Q: What does r²SCAN give for polar orthorhombic (Pca21) HfO2 with Tm on 12.5% of the cation sites and compensating vacancies on 3.12% of the O sites (stress-free, one quasi-random Hf28Tm4O62 cell, single domain, axis 1 the long one and 3 along the polarization as counted from fluorite) (remark: not checked against measurements)?
A: The piezoelectric charge constant d33 is -0.7 pm/V, the piezoelectric charge constant d31 is 0.0 pm/V, the piezoelectric charge constant d32 is -2.5 pm/V, the piezoelectric charge constant d15 is 1.7 pm/V, the piezoelectric charge constant d24 is 8.1 pm/V and the film piezoelectric modulus d33,f under substrate clamping, along c is -1.50 pm/V.

Q: What does r2SCAN with a full core hole give for a hydroxyl's O at interstitial H (charge +1) in a-InGaZnO4 at a low density of 4.75 g/cm³ (remark: such values missed their lab check; a learned potential made the glass; some sites include a lasting rearrangement of the glass)?
A: The O K-edge XAS centroid shift std. dev. (1σ, 16 sites) is 0.23 eV, the shift of the centroid of the O K-edge absorption (relative to the same atom without the defect, mean over the 3 sites where it's bonded to 2 In) is 0.95 eV, the O K-edge absorption centroid shift relative to the same atom without the defect, averaged over the 3 sites coordinated by 2 In and 1 Zn is 0.72 eV and the O K-edge absorption centroid shift relative to the same atom without the defect, averaged over the 6 sites coordinated by 1 In and 2 Zn is 0.78 eV.